First-principles data

Calculations on Sr6AgSi2 (Immm) with DFT-r2SCAN yield a magnetisation of 0.010 T and a spin polarisation at Fermi level of 42 %.
Calculations on Ag2PdAuCl8 (P-1) with r2SCAN+rVV10 yield a magnetisation of 0.041 T and a spin polarisation at Fermi level of -78 %.
With DFT-r2SCAN, we obtain for Li2YbPuF8 (I-4) a magnetisation of 0.31 T and a spin polarisation at Fermi level of 100 %.
Calculations on manganese tris(metaphosphate) (Cc) with r2SCAN+U yield a magnetisation of 0.26 T.
With r2SCAN+U, we obtain for Ca2MnV2O8·2H2O (P-1) a magnetisation of 0.28 T.
Calculations on Sc4ZnGa3 (Pmm2) with DFT-r2SCAN yield a magnetisation of 0.10 T and a spin polarisation at Fermi level of 17 %.
With r2SCAN+U+rVV10, we obtain for Ni(UO2)2(PO4)2·12H2O (P-1) a magnetisation of 0.045 T.
With r2SCAN+rVV10, we obtain for Ca6P2N (P21/c) a magnetisation of 0.052 T and a spin polarisation at Fermi level of 100 %.
With DFT-r2SCAN, we obtain for Cs3AgCa2F9 (C2/m) a magnetisation of 0.043 T.
With DFT-r2SCAN, we obtain for CrCo4Ni (P4/mmm) a magnetisation of 1.35 T and a spin polarisation at Fermi level of -30 %.
Calculations on La4RuPd (C2/c) with DFT-r2SCAN yield a magnetisation of 0.021 T and a spin polarisation at Fermi level of -2 %.
With r2SCAN+U, we obtain for CaMn2HfO6 (R3) a magnetisation of 0.80 T.
Calculations on V3Mn4Co (P4/mmm) with DFT-r2SCAN yield a magnetisation of 0.61 T and a spin polarisation at Fermi level of -5 %.
With DFT-r2SCAN, we obtain for Ti6GeTe2 (P-62m) a magnetisation of 0.17 T and a spin polarisation at Fermi level of 54 %.
With DFT-r2SCAN, we obtain for HfCoNiGa (F-43m) a magnetisation of 0.42 T and a spin polarisation at Fermi level of 63 %.
With r2SCAN+U+rVV10, we obtain for Cu5IrCl12 (C2/m) a magnetisation of 0.13 T and a spin polarisation at Fermi level of -100 %.